We ran r2SCAN on hexagonal La1 Ru1 Zn1 (P-62m, no. 189) and found that its calculated band gap is 0.00 eV.